Compound & Space group & Theory & Result \\
\hline
Sr5PbSe6 & C2/m & r2SCAN+rVV10 & mean atoms-in-molecules (AIM) basin volume for Sr 19.5 Å3; mean atoms-in-molecules (AIM) basin volume for Pb 26.2 Å3; mean atoms-in-molecules (AIM) basin volume for Se 39.8 Å3 \\
Pd4Cu5Ag & P4/mmm, #123 & r2SCAN meta-GGA & mean atoms-in-molecules (AIM) basin volume for Pd 15.7 Å3; mean atoms-in-molecules (AIM) basin volume for Cu 11.1 Å3; mean atoms-in-molecules (AIM) basin volume for Ag 16.0 Å3 \\
MgSeO4 & Pnma, #62 & r2SCAN meta-GGA & mean atoms-in-molecules (AIM) basin volume for Mg 4.9 Å3; mean atoms-in-molecules (AIM) basin volume for Se 7.9 Å3; mean atoms-in-molecules (AIM) basin volume for O 15.4 Å3 \\
GdYb2VO6 & C2/m, #12 & r2SCAN+U & mean atoms-in-molecules (AIM) basin volume for Gd 13.9 Å3; mean atoms-in-molecules (AIM) basin volume for Yb 14.1 Å3; mean atoms-in-molecules (AIM) basin volume for V 6.9 Å3; mean atoms-in-molecules (AIM) basin volume for O 13.2 Å3 \\
Fe2Ni & P-3m1, #164 & r2SCAN meta-GGA & mean atoms-in-molecules (AIM) basin volume for Fe 11.2 Å3; mean atoms-in-molecules (AIM) basin volume for Ni 12.0 Å3 \\
Zn3Ga4Al & R-3m, #166 & r2SCAN meta-GGA & mean atoms-in-molecules (AIM) basin volume for Zn 16.0 Å3; mean atoms-in-molecules (AIM) basin volume for Ga 19.3 Å3; mean atoms-in-molecules (AIM) basin volume for Al 14.0 Å3 \\
Sc5Mg2Rh2Pt & P4/mbm, #127 & r2SCAN meta-GGA & mean atoms-in-molecules (AIM) basin volume for Sc 13.0 Å3; mean atoms-in-molecules (AIM) basin volume for Mg 16.2 Å3; mean atoms-in-molecules (AIM) basin volume for Rh 35.9 Å3; mean atoms-in-molecules (AIM) basin volume for Pt 34.6 Å3 \\
Mg4PdAg2 & R-3m, #166 & r2SCAN meta-GGA & mean atoms-in-molecules (AIM) basin volume for Mg 7.2 Å3; mean atoms-in-molecules (AIM) basin volume for Pd 29.2 Å3; mean atoms-in-molecules (AIM) basin volume for Ag 37.9 Å3 \\